Calculated properties

At the vdW-DF2 level, SiPh(OMe)3 adsorbed on bare Mo(110) (coverage 0.65 per nm², intact) shows a minimum C-Mo distance between adsorbate C and surface Mo of 2.30 angstrom.
According to rev-vdW-DF2, CH2OH on Mo/N-terminated β-Mo2N(001) (remark: the program warned about an electronic state) has a nearest surface Mo distance from adsorbate C of 2.22 angstrom, a nearest surface Mo distance from adsorbate O of 2.22 angstrom, an intra-adsorbate C–H bond length of 1.10 angstrom, an intra-adsorbate C–O bond length of 1.50 angstrom and an intra-adsorbate O–H bond length of 0.97 angstrom.